Ta3VO10 (P1) by DFT (PBEsol) → cell volume per atom 12 Å³ per atom
full-Heusler AuBa2Sb by HSE06 hybrid DFT → computed band gap Eg 1.0 eV
Bi3Ga3Se2Te4 (P-1) by HSE06 hybrid DFT → formation energy from the elements -0.2 eV/atom
CaPd3Sc2 (P4/mmm) by r2SCAN meta-GGA → computed band gap Eg 0.0 eV